DFT results

Formula, Symmetry, Method, Magnetization M [μ_B/atom]
SiPCl, "P3m1, No. 156", r2SCAN+rVV10, 0.00
Pb3InS3Br, "P3m1, No. 156", r²SCAN, 0.00
PdO2 (palladium(IV) oxide), "P63mc, No. 186", r2SCAN+rVV10, 0.00
CaMgCd, "P4/nmm, No. 129", r²SCAN, 0.00
HgZrV2O8, "I-4, No. 82", r²SCAN, 0.00
Na2Pb2Te3, R-3m, r²SCAN, 0.00
wurtzite-derived orthorhombic zinc tin nitride, "Pna21, No. 33", r2SCAN+rVV10, 0.00
SrAs, "P-6m2, No. 187", r2SCAN+rVV10, 0.00